Calculated properties

| crystal | symmetry | case | theory | remark | result | measured |
|---|---|---|---|---|---|---|
| As1 C2 Si1 Ta4 | #187 | - | vdW-DF2 | - | average volume per atom 15.0 Å3/atom | - |
| Al3 Pt1 Zr2 | #65 | - | PBEsol | - | formation energy per atom -0.68 eV per atom | - |
| CrB-type TaB | - | - | HSE03 | without LO-TO splitting | highest-frequency Γ mode without LO–TO splitting 605 cm⁻¹ | - |
| Au5 W1 | #65 | keeping the WIr₅ lattice | r2SCAN | - | lowest optical phonon frequency at Γ (imaginary shown as negative) 111.7 cm⁻¹ | - |
| Au1 Ca1 Sb1 | #186 | - | r2SCAN | - | lowest optical phonon frequency at Γ (imaginary shown as negative) 46.12 cm⁻¹ | - |
| Al6 Co1 Zn2 | #189 | - | HSE06 | doubtful: it includes the strain energy of another functional's geometry | formation energy per atom -0.06 eV per atom | - |
| Al3 Cu1 Ru2 | #65 | - | PBEsol | - | lowest optical phonon frequency at Γ (imaginary shown as negative) 132.7 cm⁻¹ | - |
| Al1 Mo1 | #51 | - | revTPSS | - | density of electronic states g(E) within roughly 0.2 eV on either side of the Fermi level 0.568 states/eV per atom; Fermi velocity averaged over the Fermi surface 5.379 10⁵ m/s | - |
| Al5 N2 P2 Sb1 | #160 | +2.25% [112̄0] uniaxial strain, lateral dimensions fixed | r2SCAN | - | ⟨d_NN⟩ 2.119 Å; minimum first-shell distance around Al 1.865 Å; maximum distance from Al to its first-shell neighbors 2.367 Å | - |
| Al2 Co1 Ti1 | #123 | - | HSE06 | doubtful: it includes the strain energy of another functional's geometry | formation energy per atom -0.42 eV per atom | - |
| Au1 Ba2 O3 | #71 | - | PBEsol | - | formation energy per atom -1.93 eV per atom | - |
| Pd2Si3 | P63/mmc | +2.4% uniaxial strain along [0001] | r2SCAN | - | density of electronic states g(E) within roughly 0.2 eV on either side of the Fermi level 0.265 states/eV per atom; strain energy 4.133 meV atom⁻¹; uniaxial stress σ (positive in tension) 3.358 GPa | - |
| Al2 Ga1 P1 Sb2 | #156 | - | r2SCAN | - | average volume per atom 26.3 Å3/atom | - |
| VInF3 | Pm-3m | -3% biaxial strain in the (111) plane, other dimensions held | HSE06 | - | total magnetic moment per atom 0.00 μ_B/atom | - |
| LiNbO3-type ZnTiO3 | R3c | +0.8% uniaxial strain along [1-100] | rigid-ion Morse (force field) | - | strain energy 0.565 meV atom⁻¹; uniaxial stress σ (positive in tension) 2.231 GPa | - |
| Sn3PbSi2 | Imm2 | +3.6% biaxial strain in the (100) plane | r2SCAN | - | maximum distance from Pb to its first-shell neighbors 2.917 Å; out-of-plane strain normal to (100) -2.288 % | - |
| Ba1 Br2 H6 Sr3 | #8 | - | PBEsol | - | average volume per atom 18.2 Å3/atom | - |
| HgZnS2 | Pna21 | +2% biaxial strain in the (001) plane | r2SCAN | without LO-TO splitting | highest-frequency Γ mode without LO–TO splitting 316 cm⁻¹ | - |
| HfZrMoRh | P4mm | at 9 GPa | mBEEF | - | density of electronic states g(E) within roughly 0.2 eV on either side of the Fermi level 0.792 states/eV per atom; Fermi velocity averaged over the Fermi surface 3.477 10⁵ m/s | - |
| Co3 Pt1 Si4 | #146 | - | HSE06 | - | density of electronic states g(E) within roughly 0.2 eV on either side of the Fermi level 0.305 states/eV per atom | - |
| Cu6SnWSeS7 | R3m | - | HSE06 | - | alloy formation enthalpy from the F4̄3m parent compounds Cu₆SnWSe₈ and Cu₆SnWS₈ -1.606 meV atom⁻¹ | - |
| Mg2SiO4 | I-42d | - | r2SCAN | - | lowest optical phonon frequency at Γ (imaginary shown as negative) 92.11 cm⁻¹; average κ_L at room temperature 11.03 W m⁻¹ K⁻¹; lattice thermal conductivity κ_⊥ (normal to c) at room temperature 10.75 W m⁻¹ K⁻¹; lattice thermal conductivity κ_L along c at room temperature 11.58 W m⁻¹ K⁻¹; κ_l,avg (300 K, no isotope scattering) 11.14 W m⁻¹ K⁻¹ | Mg2SiO4 (forsterite, Pnma): thermal conductivity 3.3 W/(m K) (ceramic), thermal conductivity 3 W/(m K) (ceramic, 298 K), thermal conductivity 5.12 W/(m K) |
| In3GaS4Te2 | Cm | - | HSE06 | - | calculated band gap 0.45 eV | - |
| HfCuSn | F-43m | - | HISS+SOC | - | calculated band gap 0.00 eV | - |